Simulation summary

[HSE06] diamond cubic silicon (Fd-3m, No. 227), tantalum at an interstitial site (Ta_i), charge +2, spin 3/2, about Td symmetry, nucleus: Si with 4 Si at 2.34 to 2.36 Å, 4.83 Å from the atom with the most spin, mean of 4 alike (remark: sensitive to the k-mesh; rough, as it's sensitive to the k-mesh; the isotropic part lacks core polarization): A_iso(²⁹Si) = -9.02 MHz, axial component b of the ²⁹Si hyperfine tensor (A∥ = a + 2b) = -1.26 MHz